Calculated properties

According to r2SCAN, orthorhombic Co2NiSi2 (No. 51) has a bare plasma frequency ω_pl of 4.28 eV, a root-mean-square Fermi velocity of 4.38 ×10⁵ m/s, a ρλ of 12.6 ×10⁻¹⁶ Ω m², a smallest principal plasma frequency of 2.36 eV, a maximum plasma frequency of 6.57 eV and a figure of merit ρλ along the optimal transport axis of 5.88 ×10⁻¹⁶ Ω m².

According to r2SCAN, tetragonal Ga5IrU (No. 123) has a bare plasma frequency ω_pl of 1.48 eV, a root-mean-square Fermi velocity of 3.11 ×10⁵ m/s, a ρλ of 76.4 ×10⁻¹⁶ Ω m², a smallest principal plasma frequency of 1.03 eV, a maximum plasma frequency of 1.66 eV and a figure of merit ρλ along the optimal transport axis of 63.9 ×10⁻¹⁶ Ω m².

According to r2SCAN, Zr5TiIn4 (P4/mmm) has a bare plasma frequency ω_pl of 3.95 eV, a root-mean-square Fermi velocity of 3.90 ×10⁵ m/s, a ρλ of 13.5 ×10⁻¹⁶ Ω m², a smallest principal plasma frequency of 2.22 eV, a maximum plasma frequency of 4.58 eV and a figure of merit ρλ along the optimal transport axis of 10.4 ×10⁻¹⁶ Ω m².

At the r2SCAN level, Mg3IrAl3Ge2 (P-62m) shows a bare plasma frequency ω_pl of 5.25 eV, a root-mean-square Fermi velocity of 6.69 ×10⁵ m/s, a ρλ of 12.8 ×10⁻¹⁶ Ω m², a smallest principal plasma frequency of 5.07 eV, a maximum plasma frequency of 5.60 eV and a figure of merit ρλ along the optimal transport axis of 11.8 ×10⁻¹⁶ Ω m².

According to r2SCAN, orthorhombic B6Nb2V3 (No. 65) has a bare plasma frequency ω_pl of 4.21 eV, a root-mean-square Fermi velocity of 4.33 ×10⁵ m/s, a ρλ of 12.7 ×10⁻¹⁶ Ω m², a smallest principal plasma frequency of 3.67 eV, a maximum plasma frequency of 4.57 eV and a figure of merit ρλ along the optimal transport axis of 10.4 ×10⁻¹⁶ Ω m².

At the r2SCAN level, tetragonal RhZnZr2 (No. 123) shows a bare plasma frequency ω_pl of 4.74 eV, a root-mean-square Fermi velocity of 4.74 ×10⁵ m/s, a ρλ of 11.0 ×10⁻¹⁶ Ω m², a smallest principal plasma frequency of 4.44 eV, a maximum plasma frequency of 5.30 eV and a figure of merit ρλ along the optimal transport axis of 8.84 ×10⁻¹⁶ Ω m².

According to r2SCAN, Ba2In4Ga3Bi (P-4m2) has a bare plasma frequency ω_pl of 4.23 eV, a root-mean-square Fermi velocity of 8.12 ×10⁵ m/s, a ρλ of 24.5 ×10⁻¹⁶ Ω m², a smallest principal plasma frequency of 1.36 eV, a maximum plasma frequency of 5.10 eV and a figure of merit ρλ along the optimal transport axis of 17.3 ×10⁻¹⁶ Ω m².

At the r2SCAN level, tetragonal GaNb14W (No. 123) shows a bare plasma frequency ω_pl of 5.33 eV, a root-mean-square Fermi velocity of 4.03 ×10⁵ m/s, a ρλ of 7.49 ×10⁻¹⁶ Ω m², a smallest principal plasma frequency of 5.25 eV, a maximum plasma frequency of 5.50 eV and a figure of merit ρλ along the optimal transport axis of 6.87 ×10⁻¹⁶ Ω m².

At the r2SCAN level, orthorhombic ScSi2Y2 (No. 71) shows a bare plasma frequency ω_pl of 2.08 eV, a root-mean-square Fermi velocity of 2.94 ×10⁵ m/s, a ρλ of 38.9 ×10⁻¹⁶ Ω m², a smallest principal plasma frequency of 1.22 eV, a maximum plasma frequency of 2.98 eV and a figure of merit ρλ along the optimal transport axis of 22.4 ×10⁻¹⁶ Ω m².

At the r²SCAN+rVV10 level, monoclinic As3La6SeTe2 (No. 12) shows a bare plasma frequency ω_pl of 3.45 eV, a root-mean-square Fermi velocity of 5.74 ×10⁵ m/s, a ρλ of 24.9 ×10⁻¹⁶ Ω m², a smallest principal plasma frequency of 3.18 eV, a maximum plasma frequency of 3.67 eV and a figure of merit ρλ along the optimal transport axis of 22.9 ×10⁻¹⁶ Ω m².

At the r2SCAN level, Y2Ni3Si2 (C2/m) shows a bare plasma frequency ω_pl of 3.83 eV, a root-mean-square Fermi velocity of 3.73 ×10⁵ m/s, a ρλ of 13.1 ×10⁻¹⁶ Ω m², a smallest principal plasma frequency of 2.82 eV, a maximum plasma frequency of 5.13 eV and a figure of merit ρλ along the optimal transport axis of 7.59 ×10⁻¹⁶ Ω m².

At the r2SCAN level, tetragonal Al3Ba2GaIn4 (No. 115) shows a bare plasma frequency ω_pl of 3.43 eV, a root-mean-square Fermi velocity of 7.43 ×10⁵ m/s, a ρλ of 33.6 ×10⁻¹⁶ Ω m², a smallest principal plasma frequency of 1.91 eV, a maximum plasma frequency of 3.98 eV and a figure of merit ρλ along the optimal transport axis of 25.6 ×10⁻¹⁶ Ω m².

At the r2SCAN level, tetragonal AuBa2Pt3Si4 (No. 115) shows a bare plasma frequency ω_pl of 4.29 eV, a root-mean-square Fermi velocity of 5.45 ×10⁵ m/s, a ρλ of 15.3 ×10⁻¹⁶ Ω m², a smallest principal plasma frequency of 2.52 eV, a maximum plasma frequency of 4.94 eV and a figure of merit ρλ along the optimal transport axis of 11.4 ×10⁻¹⁶ Ω m².

According to r2SCAN, orthorhombic Mn4NbV3 (No. 47) has a bare plasma frequency ω_pl of 4.68 eV, a root-mean-square Fermi velocity of 4.49 ×10⁵ m/s, a ρλ of 10.9 ×10⁻¹⁶ Ω m², a smallest principal plasma frequency of 4.31 eV, a maximum plasma frequency of 4.86 eV and a figure of merit ρλ along the optimal transport axis of 9.76 ×10⁻¹⁶ Ω m².

According to r2SCAN, LaPd2Al3 (Cmcm) has a bare plasma frequency ω_pl of 3.51 eV, a root-mean-square Fermi velocity of 4.53 ×10⁵ m/s, a ρλ of 19.8 ×10⁻¹⁶ Ω m², a smallest principal plasma frequency of 3.23 eV, a maximum plasma frequency of 3.79 eV and a figure of merit ρλ along the optimal transport axis of 17.4 ×10⁻¹⁶ Ω m².

According to r2SCAN, cubic AlLiPtSc (No. 216) has a bare plasma frequency ω_pl of 4.21 eV, a root-mean-square Fermi velocity of 3.87 ×10⁵ m/s and a ρλ of 11.2 ×10⁻¹⁶ Ω m².